- tetragonal Cs₂NiF₅ [P4/mmm], element: Ni: PBEsol+U+V (U and V by linear response) largest atomic magnetic moment from PBEsol+U+V 0.87 Bohr magnetons
- hexagonal BaMn(CO₃)₂ [P6₃/m]: r2SCAN+rVV10 mean atomic volume 13 Å3/atom